Simulation summary

amorphous InGaZnO4 of low density (5.53 g/cm³), O atom (bonded to 3 In and 1 Ga; 3.91 Å from the defect) at interstitial H (charge +1; as a hydroxyl; nearest metals Zn at 2.5 Å, Ga at 2.7 Å, In at 2.8 Å, Zn at 2.9 Å and Zn at 3.0 Å) | LAK on r²SCAN geometries (remark: such values missed their lab check; a learned potential made the glass) | ¹⁷O QCC (C_Q) -1.63 MHz